Compound & Space group & System & Functional & Remark & Result \\
\hline
Ga2SeS & R3m & - & PBE+D3(BJ) & - & cell volume per atom 23.2 Å³/atom \\
AlScInN$_{3}$ & C2/c, No. 15 & ordered, space group C2, 71% unlike pairs & DFT-PBEsol & doubtful & directional harmonic mean hole mass ⟨1/m$_{h}$*⟩⁻¹ 0.591 m_0 \\